We ran DFT (r2SCAN) on polar orthorhombic Hf0.5Zr0.5O2 (space group 29) with cation-site Mg at 3.12% and compensating O vacancies on 1.56% of the O sublattice (0 GPa, Zr16Hf15MgO63 quasirandom supercell, single configuration) (remark: not checked against measurements) and found that its lattice constant a is 5.258 Å, its lattice constant b is 5.049 Å and its cell parameter c is 5.089 Å.

We ran r2SCAN+rVV10 on the 180° domain wall on (11-20) in wurtzite Al0.542Sc0.458N (the armchair inversion boundary, one random arrangement of 240 sites) and found that its monodomain lattice parameter a is 3.347 Å and its c-axis lattice constant of the single-domain state is 4.892 Å.

When planar-constrained hexagonal h-AlN with 12.5% of the cations replaced by Ca and 12.5% by Zr (0 GPa, Al36Ca6Zr6N48 quasirandom supercell, single configuration) is calculated with DFT (r2SCAN) (remark: not checked against measurements), the lattice constant a is 3.433 Å and the cell parameter c is 4.377 Å.

When LaScO3 (perovskite) ((001) epilayer with +1% biaxial strain, sp. gr. P21/m, pseudocubic a ≤ b) is calculated with DFT (PBEsol) (remark: not checked against measurements), the a is 4.067 Å, the lattice parameter b is 4.067 Å, the unit-cell edge length c is 3.999 Å, the cell volume per formula unit is 66.14 Å³, the mean octahedron–anion–octahedron bond angle is 147.8 degrees and the maximum deviation of the cell angles from 90° is 1.3 degrees.

We ran DFT (r2SCAN) on hexagonal Ti2AlN [#194] and found that its a is 2.980 Å and its cell parameter along the c axis is 13.623 Å. When it is measured, a = 2.99, c = 13.61 Å.

When wurtzite GaN with 16.7% Ca and 16.7% Ti on the cation sublattice (0 GPa, Ga32Ca8Ti8N48 quasirandom supercell, single configuration) is calculated with DFT-LDA (remark: not checked against measurements), the lattice constant a is 3.270 Å and the cell parameter c is 5.195 Å.

When wurtzite AlN with Sb on 8.33% of the cation sites (stress-free, one quasi-random Al44Sb4N48 cell) is calculated with r2SCAN+rVV10 (remark: not checked against measurements), the lattice constant a is 3.141 Å and the cell parameter c is 5.092 Å.

We ran DFT-LDA on wurtzite GaN with 2.08% Li and 4.17% Zr on the cation sublattice (0 GPa, Ga45Zr2LiN48 quasirandom supercell, single configuration) (remark: not checked against measurements) and found that its lattice constant a is 3.172 Å and its cell parameter c is 5.148 Å.